HSE06+D3(BJ) predicts that the Mo_Al substitutional defect near the interface of amorphous Al2O3 on 1L MoS2 (2.9 Å from interface 1 in a-Al2O3, coordinated by 4 O) (remark: one site in one model; one charge is only metastable; the glass itself may hold the carrier; this method missed its lab check; includes rebonding) has a vertical +3→+2 CTL above the VBM of 1L MoS2 of 1.19 eV, a relaxation energy after the vertical transition from charge +3 to +2 of 1.27 eV and a configuration-coordinate difference ΔQ between the +3 and +2 charge states of 3.8 amu^½ Å.